| crystal | symmetry | theory | compression modulus [GPa] |
|---|---|---|---|
| ScLaC | Pmmn | DFT-PBEsol | 44 |
| Al6NP3As2 | Pm | GFN1-xTB (tight binding) | 70 |